DFT results

DFT-PBEsol predicts that ordered AuInTe1.75Se0.25 (Cm) has an energy of formation of -0.18 eV/atom.
rev-vdW-DF2 gives ordered In0.4Al0.6P0.2As0.8 (Cm) (remark: doubtful: it includes the strain energy of another functional's geometry) an energy of formation of -0.38 eV/atom.
DFT-PBEsol gives Li2BeSiSe4 (I-4) an energy of formation of -0.86 eV/atom.
DFT-HSE06 gives ordered Ga0.5Al0.5BN2 (P3m1) an energy of formation of -0.74 eV/atom.